Calculated properties

formula & case & method & remark & intensity-weighted ⟨ν̃_harm⟩ [1/cm] \\
\hline
α-cristobalite SiO2(101) with 4.9 single silanols per nm² & band of the antisymmetric deformation of CH3 bonded to O (6 modes per cell) at the reacting site after the step Hf-O-H* + Ti(OMe)4 → Hf-O-Ti(OMe)3* + MeOH (earlier: HfCl4 binds at O-H and loses Cl as HCl, then H2O replaces the grafted group's Cl with OH, releasing HCl (three times)), 1.6 nm² cell & DFT (PBEsol) & such values missed their lab check in r2SCAN+rVV10; the product may have lower forms & 1415 \\